DFT results

[r²SCAN] orthorhombic TiTaB (Cmcm): bare plasma frequency ωpl = 4.29 eV, rms electron group velocity at EF = 4.41 ×10⁵ m/s, λ × ρ0 = 12.4 ×10⁻¹⁶ Ω m², smallest principal plasma frequency = 3.04 eV, ħω_p (max) = 5.36 eV, best-axis ρλ = 8.23 ×10⁻¹⁶ Ω m²